Within r2SCAN meta-GGA, RuAs in No. 62 is found to have a bulk modulus of 188 GPa.